At the PET-OMat-S (machine-learned potential) level, AuScTe2 in P-3m1 shows a lowest optical phonon at the zone centre (negative if imaginary) of 36.68 cm⁻¹.
At the PBEsol level, CuIr$_{2}$ in I4/mcm, no. 140 shows a density of states within about 0.2 eV of the Fermi level of 1.406 states/eV per atom.
According to MACE-MPA-0 (machine-learned potential), HfSe$_{6}$TiZr in P3m1, no. 156 has a bulk modulus of 85 GPa.
According to LDA+U, CaCr$_{2}$O$_{4}$ in Fd$\bar{3}$m, no. 227 (AFM, alternating (001) planes) (remark: doubtful: it includes the strain energy of another functional's geometry) has an energy relative to the ferromagnetic start of 38.75 meV per Cr atom.
At the PBE level, AuCs$_{2}$H$_{6}$Pt in Fm$\bar{3}$m, no. 225 shows a density of 6.486 g/cm³, a mean distance to the nearest neighbour of 2.077 Å, a lattice constant a of 8.793 Å and a mean distance from the H site to its first shell of neighbours of 1.678 Å.
According to LDA, AgGaOSe in R3m, no. 160 has a density of states within about 0.2 eV of the Fermi level of 0.239 states/eV per atom.
At the GLLB-SC level, ClIn$_{2}$P in P$\bar{6}$m2, no. 187 (remark: doubtful) shows a hole mass (harmonic mean over directions) of 0.320 m_e.
According to MS2, Al$_{2}$CoNi in Imm2, no. 44 has a magnetic moment of 0.27 μB/atom.
At the PET-OMat-S (machine-learned potential) level, CdSeTe$_{2}$Zn$_{2}$ in Cm, no. 8 ((010) biaxial strain, ε = +1.2%) shows an energy relative to the unstrained cell of 2.187 meV/atom and a mean in-plane stress, positive in tension of 0.974 GPa.
According to PET-MAD-S 1.6 (machine-learned potential), rock-salt ZrN in Fm-3m has a longitudinal speed of sound in a polycrystal of 7.330 km/s, a transverse speed of sound in a polycrystal of 4.289 km/s and an elastic Debye temperature of 615.6 K. Measurements on it find a Debye temperature of 515 K (B1, calorimetric, computed per mole of metal atoms, not per mole of all atoms, low-temperature specific heat).
According to PET-OMat-S (machine-learned potential), ordered Ga$_{0.5}$Al$_{0.5}$As in P3m1, no. 156 has a lowest optical phonon at the zone centre (negative if imaginary) of 63.43 cm⁻¹.
At the PBEsol level, Ge$_{7}$Pb in Pmm2, no. 25 shows a density of states within about 0.2 eV of the Fermi level of 0.074 states/eV per atom.